compound  space group  system  functional  remark  result
TlSe-type GaInTe<sub>2</sub>  -  Cd atom occupying an In lattice site, substituted fraction x = 1/8  SOGGA11  doubtful: it relaxed to a cell whose proportions differ from the given one's by over 8%  calculated HOMO-LUMO gap 0.000 eV
NiPtBi2O8  P2/m  Sb substituting for Bi, 1 in 4  LDA+U  -  average DOS within approximately ±0.4 eV of the Fermi level 0.221 states/eV per atom; spin polarisation in the vicinity of the Fermi level -7.18 %; total spin moment m<sub>s</sub> of the cell 4.003 μ_B; largest atomic spin magnetic moment 1.753 μ_B